DFT results

crystal; method; distance to the nearest Cu atom (at its lowest site) [Å]; height above the clean surface's outermost atom (at its lowest site) [Å]; Bader charge (at its lowest site) [e]; magnitude of its Hirshfeld spin moment (at its lowest site) [μB]
lone Al adatom on 1.5% biaxially compressed Cu(110); r2SCAN+rVV10; 2.46; 1.21; 1.02; 0.00